Calculated properties

When Pb2TiSnO6 (lead titanium tin oxide) in P4/mmm (10 GPa) is calculated with GGA-PBE, the unit-cell edge length a is 3.984 Å, the c-axis length is 7.920 Å, the density is 8.944 g/cm^3, the average distance from each atom to its closest neighbor is 2.120 Å, the shortest center-to-vertex distance in the O coordination polyhedron is 1.908 Å and the maximum first-shell bond length around oxygen is 2.052 Å.
We ran r²SCAN on Pt5PdGe2Si in Amm2 (6 GPa) and found that its unit-cell edge length a is 3.567 Å, its cell parameter along the b axis is 11.35 Å, its c-axis length is 6.526 Å, its density is 15.78 g/cm^3, its average distance from each atom to its closest neighbor is 2.476 Å and its shortest center-to-vertex distance in the Si coordination polyhedron is 2.470 Å.
We ran GGA-PBEsol on ordered Na0.5Li0.5S in P6_3/mmc (+1.6% uniaxial deformation along [1-100]) and found that its unit-cell edge length a is 4.174 Å, its c-axis length is 10.29 Å, its density is 2.033 g/cm^3, its average distance from each atom to its closest neighbor is 2.426 Å, its shortest center-to-vertex distance in the Li coordination polyhedron is 2.611 Å and its maximum first-shell bond length around lithium is 2.647 Å.
We ran GGA-PBEsol on the Fe-Pt-Pd-Ni compound Fe2PtPd2Ni3 in Pmm2 and found that its unit-cell edge length a is 3.633 Å, its cell parameter along the b axis is 3.698 Å, its c-axis length is 7.407 Å, its density is 11.61 g/cm^3 and its average distance from each atom to its closest neighbor is 2.552 Å.